DFT results

According to PBEsol ΔSCF on r2SCAN+rVV10 geometries, a surface Cu atom (bonded to 9 Cu, and to N of the adsorbate; 0.2 Å above the adsorbate-free surface's top heavy atom) beside intact adsorbed SiMe3(NH2) on uncovered (111) face of copper (coverage 1.14 × 10¹⁴ cm⁻²) (remark: its lab check passed, but had no case like this) has a Cu 2p3/2 binding energy (referenced to the Fermi level, calibrated to one measured line) of 932.51 eV and a Cu 2p3/2 core-level shift with respect to the substrate line of -0.31 eV.